Calculated properties

Within DLPNO-CCSD(T)/CBS//B3LYP-D4 plus ωB97M-V/SMD solvation with no outer waters, the aqueous equilibrium [NbCl5(H2O)] + Cl⁻ ⇌ [NbCl6]⁻ + H2O (remark: the same calculation in ωB97M-V/SMD missed its lab check; the method's mean absolute error on like measurements is 9.5 log units) is found to have a log10 of the binding constant at 25 °C of 11.8.